formula & space group & system & functional & remark & result \\
\hline
the reaction Ta(C2H5)I4* → TaI4* + C2H5* on Al-terminated Al3Ta(110) & - & - & harmonic transition-state theory on rev-vdW-DF2 & this method missed its lab check on barriers & lg(k_fwd/s⁻¹) at 200 °C 9.4; lg(k_fwd/s⁻¹) at 300 °C 10.0; lg(k_fwd/s⁻¹) at 400 °C 10.4; log10 of the backward rate constant in site⁻¹ s⁻¹ at 300 °C and unit coverages 0.0 \\
the Ni vacancy on Ni/Si-terminated δ-Ni2Si(101) & - & ideal cut, lowest-energy termination & DFT-r2SCAN & not checked against measurements & effective formation energy with chemical potentials set by the stoichiometric bulk crystal at 300 °C 0.35 eV \\
gaseous Sb(SH) & - & name: (sulfanyl)antimony & CCSD(T)//ωB97X-D3(BJ) & not checked against measurements & vertical ionization energy 7.88 eV; adiabatic IE 7.87 eV; VEA 1.34 eV; AEA 1.42 eV; vertical photodetachment energy of the anion 1.43 eV \\
SnF4(001) facet & - & reaction Sn* + 4 F* + 2 SiCl4(g) → Sn vacancy + SnF2Cl2(g) + 2 SiFCl3(g) at a top Sn atom (originally bonded to 6 F), 1.65 nm² surface cell & ωB97M-V//r2SCAN+rVV10 & r2SCAN+rVV10 missed its lab check on which materials etch & total reaction energy per atom removed 2.41 eV \\
beta-Ga2O3 & C2/m & point defect Sn(Ga), octahedrally coordinated Ga site, q = +1 & DFT-r2SCAN & - & Sn–O distance to the 3 nearest O neighbors 2.03 Å; Sn–O bond-stretching stiffness for each of the 3 O atoms closest to Sn 11.1 eV/Å²; d(Sn–O) for the 4th nearest O atom 2.08 Å; bond-stretching force constant k between Sn and its 4th closest O atom 8.2 eV/Å²; distance from Sn to each of its 5th through 6th closest O neighbors 2.10 Å; k_stretch(Sn–O) for the 5th–6th nearest O 6.4 eV/Å² \\
polar orthorhombic ZrO2 & - & point defect Ru(i) & DFT-HSE06 & a lower state may be missing; less sure for a partly filled d or f shell; the host's gap may be too narrow; this method missed its lab check & transition level (0/-2) above E_v 4.61 eV; transition level (0/-2) below E_c 0.92 eV \\
V_O near the a-SiO2/a-InGaZnO4 interface, model 2 & - & 0.5 Å into the amorphous InGaZnO4 from interface 2, total charge +1, reaction: H in the O vacancy → the vacancy + H on a nearby anion & r2SCAN + harmonic transition-state theory & one path at one site in one model; may include a change elsewhere in the stack; only H's modes are counted, with one too many at the saddle; no tunnelling; not checked against measurements & factor by which the forward reaction is faster with hydrogen than with deuterium at 125 °C 1.8; factor by which the forward reaction is faster with hydrogen than with deuterium at 400 °C 1.3; hydrogen-to-deuterium isotope effect on the backward reaction rate at 125 °C 3.4; hydrogen-to-deuterium isotope effect on the backward reaction rate at 400 °C 1.9 \\
TiAl intermetallic & P4/mmm & P hopping between interstitial positions, at the energy maximum along the 3D migration pathway, 3 Al and 3 Ti around P, host Al pushed off regular sites & DFT-r2SCAN & run without spin, though r2SCAN would give the crystal moments & q_Bader(P) -2.30 e; phosphorus atomic volume V from Bader partitioning 22.3 Å3 \\